formula  symmetry  method  distance to the next valence band of its spin [eV]
AgCrTiS4  I212121  r²SCAN  0.08
Sr3OsN3  P63/m  r²SCAN  0.89
tetragonal CsTl$_2$MnCl$_5$  I4/mcm  r2SCAN+U+rVV10  0.00
triclinic FeTiO$_3$  P1  r2SCAN+U  0.01